Computed values

compound	symmetry	theory	mass density [g cm⁻³]	mean distance to the closest neighbouring atom [Å]	cell length a [Å]	unit-cell parameter c [Å]	average Sn-site bond length (first coordination sphere) [Å]
rhombohedral GeSn₂C₂	R3m, No. 160	PBEsol	6.536	2.147	3.355	52.23	2.509